SevenNet-l3i5 (machine-learned potential) predicts that SrAg2Se2 (#15) has an average volume per atom of 25.9 Å^3/atom.
OFR2 predicts that Hg2Y3 (#123) (at 6 GPa) has an average volume per atom of 24.3 Å^3/atom.
r²SCAN predicts that ZrNbMo2N4 (#164) has an average volume per atom of 10.7 Å^3/atom.
LDA predicts that Ca2Ti2O5 (P4/mmm) has an average volume per atom of 11.5 Å^3/atom.